| crystal | symmetry | theory | remark | negative of the reaction energy with ice [eV per molecule] |
|---|---|---|---|---|
| Ra2SiO4 | C2/m | r2SCAN | the crystal is unstable | 0.19 |